DFT results

low-density non-crystalline InGaZnO₄ (mass density 4.75 g/cm³), Ga atom (bonded to 4 O; 3.32 Å from the defect) at an O vacancy holding two H (charge +2; as one H on metal and a hydroxyl; the missing O was bonded to 1 Ga and 2 Zn; nearest metals Ga at 1.8 Å, Zn at 2.5 Å, Zn at 2.8 Å, In at 3.1 Å and Ga at 3.7 Å); r2SCAN (remark: not checked against measurements; a learned potential made the glass; without the cell's charged background, about 0.2 eV higher per unit of positive charge; with the core hole its sign may differ); Ga 1s BE shift (initial state only) vs. mean Ga BE of the defect-free film: 0.87 eV; Ga 1s binding energy shift in the initial-state approximation, relative to the same atom without the defect: 0.21 eV
amorphous Ga2O3, Ga atom (bonded to 5 O; 2.39 Å from the defect) at an O vacancy (charge +2; the missing O was bonded to 3 Ga; nearest metals Ga at 2.1 Å, Ga at 2.4 Å, Ga at 3.0 Å, Ga at 3.2 Å and Ga at 3.5 Å); r2SCAN (remark: not checked against measurements; a learned potential made the glass; the structure isn't a minimum in HSE06; includes a lasting rearrangement of the glass; without the cell's charged background, about 0.2 eV higher per unit of positive charge; with the core hole its sign may differ); Ga 1s BE shift (initial state only) vs. mean Ga BE of the defect-free film: 0.08 eV; Ga 1s binding energy shift in the initial-state approximation, relative to the same atom without the defect: 0.10 eV